First-principles data

Crystal & Symmetry & System & Method & Volume [Å³/atom] \\
\hline
hafnium tin carbide (Hf7Sn4C5) & P-3m1, no. 164 & no spin & r2SCAN meta-GGA & 16.6 \\
CuMgBe2AlO5 & R3m, no. 160 & - & r2SCAN meta-GGA & 8.7 \\